{"compound": "Fe2LaP2", "space_group": "I4/mmm", "system": "at 6 gigapascals", "method": "CHGNet 0.3.0 (machine-learned potential)", "remark": "without LO-TO splitting", "maximum zone-center phonon frequency (no LO-TO splitting) [cm⁻¹]": 380}
{"compound": "Mo2NiSi2", "space_group": "P4/mbm", "method": "PET-OMat-S (machine-learned potential)", "remark": "without LO-TO splitting", "maximum zone-center phonon frequency (no LO-TO splitting) [cm⁻¹]": 513}